Simulation summary

formula  space group  case  theory  result
Ru4Ir3B3  P63mc, hexagonal  -  r2SCAN meta-GGA  density 14.46 g/cm³; cohesive energy 6.62 eV/atom; states at Fermi level 0.76 per eV per atom
ScGa2  Imma, orthorhombic  -  DFT (PBE)  net magnetic moment 0.00 μB/atom
Li2TlBO3  P-1, triclinic  -  r2SCAN meta-GGA  volume 13.7 Å³/atom
CsTlAl2O4  R3, rhombohedral  -  r2SCAN meta-GGA  density 5.92 g/cm³; energy above competing phases 21 meV/atom; cohesive energy 5.19 eV/atom
TaNb2Sn  Ama2  -  DFT (PBE)  density 10.71 g/cm³; energy above competing phases -1 meV/atom; cohesive energy 6.45 eV/atom; states at Fermi level 1.46 per eV per atom
Na2CrCl4  P21/c, monoclinic  double counting: following, kelvin: 600  PBEsol+DMFT at 600 K, paramagnetic  gap of the paramagnet by DMFT 2.1 eV; paramagnet's largest lasting local moment along one axis by DMFT 4.0 μB; largest instantaneous local moment along one axis by DMFT 4.01 μB
MgCoAl2  P21/c, monoclinic  -  r2SCAN+rVV10  formation energy -0.25 eV/atom
Eu2AlSiO6  P4/mmm  -  r2SCAN meta-GGA  size of the spin polarisation at Fermi level 100 %
K2TlFe3O6  C2/m, monoclinic  -  HSE06 hybrid DFT  computed band gap 2.62 eV
LiTe  P42/mnm, tetragonal  non-spin-polarized  r2SCAN+rVV10  density 3.77 g/cm³; cohesive energy 2.86 eV/atom
MgTa2S4  C2/m, monoclinic  -  r2SCAN meta-GGA  net magnetic moment 0.00 μB/atom
OsBeGe  I4mm, tetragonal  -  r2SCAN meta-GGA  formation energy -0.19 eV/atom